DFT results

gas-phase reaction ZrEt4 → ZrHEt3 + C2H4 | ωB97M-V | modulus of the imaginary harmonic frequency of the transition structure: 111 1/cm | breaking C-H bond length in the transition state: 2.031 Å | breaking Zr-C bond length in the transition state: 2.560 Å | forming Zr-H bond length in the transition state: 1.890 Å
gas-phase reaction NbHF4 → NbF3 + HF | PBE0-D3(BJ) | modulus of the imaginary harmonic frequency of the transition structure: 473 1/cm | breaking Nb-H bond length in the transition state: 1.969 Å | breaking Nb-F bond length in the transition state: 2.186 Å | forming F-H bond length in the transition state: 1.061 Å
gas-phase reaction Si3H8 + NH3 → SiH2(SiH3)(NH2) + SiH4 | PBE0-D3(BJ) | modulus of the imaginary harmonic frequency of the transition structure: 159 1/cm | breaking N-H bond length in the transition state: 1.080 Å | d(Si-Si) of the breaking bond in the transition state: 3.162 Å | forming Si-H bond length in the transition state: 2.248 Å | forming Si-N bond length in the transition state: 1.879 Å
the gas-phase reaction IrHF4 → IrF3 + HF | PBE0-D3(BJ) (remark: spin-orbit coupling is treated only roughly; a ground state's spin is unsure) | modulus of the imaginary harmonic frequency of the transition structure: 1088 1/cm | breaking Ir-H bond length in the transition state: 1.614 Å | breaking Ir-F bond length in the transition state: 1.992 Å | forming F-H bond length in the transition state: 1.360 Å
gas-phase reaction Hf(OEt)4 + H2O → Hf(OH)(OEt)3 + EtOH | PBE0-D3(BJ) | modulus of the imaginary harmonic frequency of the transition structure: 789 1/cm | breaking O-H bond length in the transition state: 1.240 Å | breaking Hf-O bond length in the transition state: 2.166 Å | forming O-H bond length in the transition state: 1.165 Å | forming Hf-O bond length in the transition state: 2.204 Å
gas-phase reaction AlH2(OH) → AlH + H2O | PBE0-D3(BJ) | modulus of the imaginary harmonic frequency of the transition structure: 1525 1/cm | breaking Al-H bond length in the transition state: 1.721 Å | breaking Al-O bond length in the transition state: 1.858 Å | forming O-H bond length in the transition state: 1.300 Å
the gas-phase reaction SeH(NH2) → Se + NH3 | PBE0-D3(BJ) | modulus of the imaginary harmonic frequency of the transition structure: 1578 1/cm | breaking Se-H bond length in the transition state: 1.577 Å | breaking Se-N bond length in the transition state: 2.003 Å | forming N-H bond length in the transition state: 1.383 Å
the gas-phase reaction TaI5 + HF → TaFI4 + HI | PBE0-D3(BJ) | modulus of the imaginary harmonic frequency of the transition structure: 771 1/cm | breaking F-H bond length in the transition state: 1.248 Å | breaking Ta-I bond length in the transition state: 3.088 Å | forming I-H bond length in the transition state: 1.817 Å | forming Ta-F bond length in the transition state: 2.059 Å